DFT results

Q: What does PBE0-D3(BJ) give for gaseous Cu(nacnac)(vtms) (nacnac: N,N'-dimethyl-2,4-pentanediiminato, vtms: vinyltrimethylsilane)?
A: The Cu-N distance (centre to ligand) is 1.917 Å, the shortest Cu-C distance (centre to ligand) is 1.967 Å, the longest Cu-C distance (centre to ligand) is 1.985 Å, the intrinsic atomic orbital charge on the central Cu is 0.93 e and the Bader charge on the central Cu is 0.71 e.